Calculated properties

Within r²SCAN with HSE06 band edges, Cr incorporated on the Ni sublattice in La2MgNiO6 in R-3 is found to have a transition level below conduction band (0/-1) of 0.35 eV.